When a sheet of monoclinic ordered W0.5Mo0.5S1.5Se0.5 (Cm, #8) (2-layer stack) is calculated with rev-vdW-DF2, the calculated band gap Eg is 1.13 eV.

When the (11-20) surface of CsBrF6 (R-3) (11.9 Å film) is calculated with PBE, the calculated band gap Eg is 3.88 eV.